At the r2SCAN-D4//ωB97X-D3(BJ) level, the gas-phase dissociative ionization e⁻ + Y(OEt)3 → Y(OEt)2 + OEt⁺ (rearranged) + 2 e⁻ (remark: not checked against measurements) shows a 0 K thermochemical threshold energy of 10.89 eV.